We ran DFT-PBEsol on Al8N4P2SbAs (space group Pm, No. 6) (remark: doubtful: the cell and its end members may not have kept one structure) and found that its alloy formation enthalpy from the R3m parent compounds Al4N2PAs and Al4N2PSb is 47.20 meV per atom.